DFT results

[r²SCAN] AuAlZn (P4/mmm, #123), (2,2) superlattice: formation energy per atom = -0.3 eV atom⁻¹
[vdW-DF-cx] USb2O6 (C2/m) (remark: doubtful: it includes the strain energy of another functional's geometry): formation energy per atom = -2.2 eV atom⁻¹
[r²SCAN] CaCe3S4 (Cmmm) (remark: doubtful: it includes the strain energy of another functional's geometry): formation energy per atom = -2.3 eV atom⁻¹
[GGA-PBEsol] LiCaCl3 (R3c, #161): formation energy per atom = -2.2 eV atom⁻¹
[GGA-PBEsol] V2FeRu (Pmmm, #47), (3,3) superlattice: formation energy per atom = -0.2 eV atom⁻¹
[GGA-PBEsol] In2GaAlSb2As2 (Cm, #8), (4,4) superlattice: formation energy per atom = -0.1 eV atom⁻¹
[GGA-PBEsol] Ca2AgMg (P21/m): formation energy per atom = -0.2 eV atom⁻¹
[GGA-PBEsol] Ga2AlInO4 (R-3m), 1 + 1 superlattice: formation energy per atom = -1.6 eV atom⁻¹
[SevenNet-l3i5 (machine-learned potential)] LaDyCo4B2C2 (Amm2, #38), (1,1) superlattice (remark: not the ground state): formation energy per atom = -0.4 eV atom⁻¹
[DFT-LDA] BaCaHg2Ge2 (P-3m1, #164), (1,1) superlattice (remark: doubtful: it includes the strain energy of another functional's geometry): formation energy per atom = -0.7 eV atom⁻¹
[SCAN+rVV10] AgAuF4 (Pmmm, #47), (1,1) superlattice (remark: doubtful: it includes the strain energy of another functional's geometry): formation energy per atom = -1.1 eV atom⁻¹
[GGA-PBEsol] Pd4Ag2ZnHg (Pmmm, #47), (3,3) superlattice: formation energy per atom = -0.2 eV atom⁻¹
[r²SCAN] WFePt2 (P4/mmm): formation energy per atom = -0.3 eV atom⁻¹
[PET-OMAD-S (machine-learned potential)] AlInB4 (Pmma, #51), (2,2) superlattice: formation energy per atom = 0.4 eV atom⁻¹
[HSE] AgGa3AsPSe2 (Pmm2, #25), (1,1) superlattice: formation energy per atom = -0.5 eV atom⁻¹
[SevenNet-l3i5 (machine-learned potential)] BaLiAgGa (P2_1/m, #11), (2,2) superlattice: formation energy per atom = -0.3 eV atom⁻¹
[SevenNet-l3i5 (machine-learned potential)] Hf2ZrTiN2 (Pm, #6), (1,1) superlattice: formation energy per atom = -1.2 eV atom⁻¹
[SG4] MgAsP (I212121), 1 + 1 superlattice: formation energy per atom = -0.3 eV atom⁻¹
[HSE] Mn2FeIr2CoAl2 (P-4m2) (remark: doubtful: the cell's symmetry or starting geometry may have kept it from a lower structure): formation energy per atom = -0.6 eV atom⁻¹
[r²SCAN] Nb2AlGa (P2/c, #13), (2,2) superlattice: formation energy per atom = -0.3 eV atom⁻¹
[r²SCAN] Ga2Se2Te (I4_1md, #109): formation energy per atom = -0.6 eV atom⁻¹
[RPA@r²SCAN] TiVN2 (R-3m, #166), (2,2) superlattice: formation energy per atom = -1.4 eV atom⁻¹
[MS2] RhAl2Cu2 (P4/n, #85), (2,2) superlattice (remark: doubtful: it includes the strain energy of another functional's geometry): formation energy per atom = -0.4 eV atom⁻¹
[LAK] Cd2Ti4SiC (P2/m), 1 + 1 superlattice (remark: doubtful: it includes the strain energy of another functional's geometry): formation energy per atom = -0.3 eV atom⁻¹
[HSE] KAu2As (I-42d) (remark: doubtful): formation energy per atom = -0.3 eV atom⁻¹
[r²SCAN] CuAgSc2S4 (I-4), 1 + 1 superlattice: formation energy per atom = -1.3 eV atom⁻¹
[GGA-PBEsol] Sc2Co3Ir3B4 (P6/mmm), 1 + 1 superlattice: formation energy per atom = -0.5 eV atom⁻¹
[HSE] PdCuTe4 (P2/m, #10): formation energy per atom = -0.2 eV atom⁻¹
[r²SCAN] AgLaPdPtAl2 (P2/m), 1 + 1 superlattice: formation energy per atom = -0.8 eV atom⁻¹
[r²SCAN] RhLi2Ga (P2_1/m, #11): formation energy per atom = -0.5 eV atom⁻¹
[PET-MAD-S 1.6 (machine-learned potential)] BaPdAgSb2 (P4/nmm, #129): formation energy per atom = -0.8 eV atom⁻¹
[BLYP] Ba2PtCuBi2 (P-6m2, #187) (remark: doubtful: it includes the strain energy of another functional's geometry): formation energy per atom = -0.7 eV atom⁻¹